Simulation summary

- hydroxylated anatase TiO2(001), with 4.7 terminal OH per nm², Ti atom (in C9H21O6Ti; bonded to 3 O, and to 2 O of the surface) of the adsorbed product of the step O-Ti(OiPr)3* + O3 → O-Ti(OiPr)2(OCMe2-OOOH)* (earlier: Ti(OiPr)4 binds at O-H and loses OiPr as iPrOH), coverage 0.78 per nm²: r2SCAN ΔSCF on r2SCAN+rVV10 geometries (remark: its lab check passed, but had no case like this; the real surface's full reconstruction is left out; the product may have lower forms; less sure for a transition metal in a compound) core-level Ti 2p3/2 binding-energy shift (relative to the substrate's own line) -0.86 eV, initial-state part of the Ti 2p3/2 shift (relative to the substrate's own line) -1.28 eV, final-state (screening) part of the Ti 2p3/2 shift (relative to the substrate's own line) 0.42 eV